Calculated properties

crystal  space group  functional  remark  energy of mixing from KNaAu2S2 and KLiAu2S2 in the Amm2 structure [meV/atom]
ordered K0.5Na0.25Li0.25AuS  Imm2, No. 44  AM05  doubtful: it includes the strain energy of another functional's geometry  -0.095